compound & system & theory & length of the breaking B–Br bond [Å] & order of the breaking boron-bromine bond from Mayer analysis & length of the breaking H–Si bond [Å] & order of the breaking hydrogen-silicon bond from Mayer analysis & interatomic distance R(B-Si) of the incipient bond [Å] & BO_Mayer(B–Si) of the forming bond \\
\hline
the transition state of the gas-phase silylation BBr3 + SiH2Cl2 → BBr2SiHCl2 + HBr & singlet path & ωB97X-D3(BJ) & 2.33 & 0.62 & 2.00 & 0.17 & 2.08 & 0.72 \\